DFT results

Crystal; Symmetry; Method; Result
copper gold silicide Cu6Au5Si; Immm; r2SCAN meta-GGA; "nearest neighbours (Cu–Si) 2.40 Å; nearest neighbours (Cu–Au) 2.60 Å"
SrMg3Al2 intermetallic; C2/m; r2SCAN meta-GGA; "nearest neighbours (Al–Al) 2.53 Å; nearest neighbours (Mg–Al) 2.79 Å; nearest neighbours (Sr–Al) 3.48 Å"
bismuth manganese iridium oxide BiMnIrO6; P4_2nm; r2SCAN+U; "nearest neighbours (Ir–O) 1.93 Å; nearest neighbours (Mn–O) 2.01 Å; nearest neighbours (Bi–O) 2.13 Å"
copper antimonide Cu8Sb; I4/mmm; r2SCAN meta-GGA; "nearest neighbours (Cu–Cu) 2.47 Å; nearest neighbours (Cu–Sb) 2.67 Å"
MnNp3S6; Cmc21; r2SCAN meta-GGA; "nearest neighbours (Mn–S) 2.39 Å; nearest neighbours (Np–S) 2.74 Å"
Ag2SbTe3; Immm; r2SCAN+rVV10; "nearest neighbours (Ag–Te) 2.93 Å; nearest neighbours (Sb–Te) 2.97 Å"
Ca2AcNbN4; Pmn21; r2SCAN meta-GGA; "nearest neighbours (Nb–N) 1.92 Å; nearest neighbours (Ca–N) 2.30 Å; nearest neighbours (Ac–N) 2.43 Å"
calcium iron tantalum nitride CaFeTa2N4; Cmcm; r2SCAN meta-GGA; "nearest neighbours (Fe–N) 1.89 Å; nearest neighbours (Ta–N) 2.04 Å; nearest neighbours (Ca–N) 2.34 Å"
SnAgGe2Se4; Fmm2; r2SCAN meta-GGA; "nearest neighbours (Ge–Se) 2.61 Å; nearest neighbours (Sn–Se) 2.79 Å; nearest neighbours (Ag–Se) 2.80 Å"
zirconium tantalum carbide ZrTaC; C2/m; r2SCAN meta-GGA; "nearest neighbours (Ta–C) 2.16 Å; nearest neighbours (Zr–C) 2.31 Å"
Hf2AlB2; Cmmm; r2SCAN meta-GGA; "nearest neighbours (B–B) 1.82 Å; nearest neighbours (Hf–B) 2.48 Å; nearest neighbours (Al–B) 2.49 Å"
barium platinum iodide Ba4PtI4; C2/m; r2SCAN+rVV10; "nearest neighbours (Ba–Pt) 2.94 Å; nearest neighbours (Ba–I) 3.50 Å"
sodium thulium zirconium sulfide Na3Tm3ZrS8; R-3m; r2SCAN meta-GGA; "nearest neighbours (Zr–S) 2.59 Å; nearest neighbours (Tm–S) 2.69 Å; nearest neighbours (Na–S) 2.89 Å"
Sc4AgZn2Ga; R-3m; r2SCAN meta-GGA; "nearest neighbours (Sc–Ga) 2.87 Å; nearest neighbours (Sc–Zn) 2.88 Å; nearest neighbours (Sc–Ag) 2.92 Å"
BaCaZnBi2 intermetallic; Cmc2_1; r2SCAN+rVV10; "nearest neighbours (Zn–Bi) 2.82 Å; nearest neighbours (Ca–Bi) 3.21 Å; nearest neighbours (Ba–Bi) 3.51 Å"
Mo2Mn5SiB2; P4/mbm; r2SCAN meta-GGA; "nearest neighbours (Mn–B) 2.14 Å; nearest neighbours (Mn–Si) 2.47 Å; nearest neighbours (Mo–B) 2.48 Å"
Ni2IrZn4 intermetallic; I4/mmm; r2SCAN meta-GGA; "nearest neighbours (Ir–Zn) 2.51 Å; nearest neighbours (Ni–Zn) 2.51 Å"
Sc6Ni2Al intermetallic; Immm; r2SCAN meta-GGA; "nearest neighbours (Ni–Ni) 2.33 Å; nearest neighbours (Sc–Ni) 2.53 Å; nearest neighbours (Sc–Al) 2.83 Å"
cobalt tin sulfide CoSnS; P2_1/c; r2SCAN meta-GGA; "nearest neighbours (Co–S) 2.19 Å; nearest neighbours (Co–Sn) 2.57 Å"
sodium lithium plutonium bromide NaLi2PuBr6; R3; r2SCAN+rVV10; "nearest neighbours (Li–Br) 2.67 Å; nearest neighbours (Pu–Br) 2.87 Å; nearest neighbours (Na–Br) 2.88 Å"
Ca8Al2Bi intermetallic; Immm; r2SCAN meta-GGA; "nearest neighbours (Ca–Ca) 3.20 Å; nearest neighbours (Ca–Al) 3.25 Å; nearest neighbours (Ca–Bi) 3.49 Å"
indium gallium uranium chloride InGa2UCl8; P2/m; r2SCAN+rVV10; "nearest neighbours (U–Cl) 2.50 Å; nearest neighbours (Ga–Cl) 2.59 Å; nearest neighbours (In–Cl) 3.04 Å"
triuranium disilicide; P4/mbm; r2SCAN meta-GGA; "nearest neighbours (Si–Si) 2.40 Å; nearest neighbours (U–Si) 2.92 Å"
Ti3Nb intermetallic; I4/mmm; r2SCAN meta-GGA; "nearest neighbours (Ti–Nb) 2.75 Å; nearest neighbours (Ti–Ti) 2.75 Å"
Na3Bi2InS6; C2/m; r2SCAN meta-GGA; "nearest neighbours (In–S) 2.66 Å; nearest neighbours (Bi–S) 2.82 Å; nearest neighbours (Na–S) 2.87 Å"
hafnium nickel arsenide Hf2NiAs2; P6_3/mmc; r2SCAN meta-GGA; "nearest neighbours (Ni–As) 2.25 Å; nearest neighbours (Hf–As) 2.68 Å"
Sc5TiAl6 intermetallic; Immm; r2SCAN meta-GGA; "nearest neighbours (Ti–Al) 2.81 Å; nearest neighbours (Sc–Al) 2.86 Å"
CrCo2Ni intermetallic; R-3m; r2SCAN meta-GGA; "nearest neighbours (Co–Co) 2.43 Å; nearest neighbours (Cr–Co) 2.49 Å; nearest neighbours (Co–Ni) 2.51 Å; nearest neighbours (Cr–Ni) 2.51 Å"
ZrCuZn11; C2/m; r2SCAN meta-GGA; "nearest neighbours (Cu–Zn) 2.49 Å; nearest neighbours (Zn–Zn) 2.51 Å; nearest neighbours (Zr–Zn) 3.01 Å"
La6Zn5Al intermetallic; Cmmm; r2SCAN meta-GGA; "nearest neighbours (La–Zn) 3.23 Å; nearest neighbours (La–Al) 3.26 Å"
CaNi2CuGa4 intermetallic; R-3m; r2SCAN meta-GGA; "nearest neighbours (Ni–Ga) 2.43 Å; nearest neighbours (Cu–Ga) 2.51 Å; nearest neighbours (Ca–Ga) 3.06 Å"
zirconium gold sulfide Zr3AuS; Cmcm; r2SCAN meta-GGA; "nearest neighbours (Zr–S) 2.48 Å; nearest neighbours (Zr–Au) 2.84 Å"